Crystal & Space group & Method & Result \\
\hline
ordered W0.5Mo0.5Se2 & P-3m1 & r2SCAN+rVV10 shifted to the HSE06 gap & RI (long-wavelength limit) 3.53; ε_inf 12.4; real refractive index (589 nm) 4.31; static electronic birefringence 0.711; optical anisotropy Δn (589 nm) 1.390; optical absorption edge at 1 μm⁻¹ (direct transitions only) 1.85 eV \\
NiTlFrF6 & Imma & r2SCAN+U shifted to the HSE06 gap & RI (long-wavelength limit) 1.60; ε_inf 2.55; real refractive index (589 nm) 1.62; static electronic birefringence 0.035; optical anisotropy Δn (589 nm) 0.037; νd 29 \\
CuAcAsH & P3m1 & r2SCAN shifted to the HSE06 gap & RI (long-wavelength limit) 3.52; ε_inf 12.4; real refractive index (589 nm) 4.86; static electronic birefringence 0.033; optical anisotropy Δn (589 nm) 0.839; optical absorption edge at 1 μm⁻¹ (direct transitions only) 1.60 eV \\
MnCu2SiS4 & I-42m & r2SCAN shifted to the HSE06 gap & RI (long-wavelength limit) 2.49; ε_inf 6.19; real refractive index (589 nm) 2.64; static electronic birefringence 0.029; optical anisotropy Δn (589 nm) 0.035; νd 12 \\